We ran HSE06 on tetragonal Ca$_7$Bi$_3$O$_2$ [I4/mmm, no. 139] and found that its calculated E$_g$ is 0.00 eV.
We ran GLLB-SC on orthorhombic carbon ditelluride [Pbcn, no. 60] (P = 1.5 GPa) and found that its electron effective mass is 0.49 m_e.